Calculated properties

We ran a photovoltaic cell's simulation (drift-diffusion, with HSE06's gap and AMSET on r²SCAN's bands) on Ga2AlTe3 [C2/m] and found that its cell efficiency under the laser at 638 nm is 28.54 %, its fill factor under the laser at 638 nm is 67 %, its short-circuit current per watt under the laser at 638 nm is 333 mA/W and its open-circuit voltage under the laser at 638 nm is 1.29 V.
We ran a photovoltaic cell's simulation (drift-diffusion, with HSE06's gap and AMSET on r²SCAN's bands) on ZnBe3Te4 [P-43m] and found that its cell efficiency under the laser at 638 nm is 0.00 %.
When Cu2InAlSe4 [I-4] is calculated with a photovoltaic cell's simulation (drift-diffusion, with HSE06's gap and AMSET on r²SCAN's bands), the cell efficiency under the laser at 638 nm is 44.3 %, the fill factor under the laser at 638 nm is 83 %, the short-circuit current per watt under the laser at 638 nm is 502 mA/W and the open-circuit voltage under the laser at 638 nm is 1.07 V.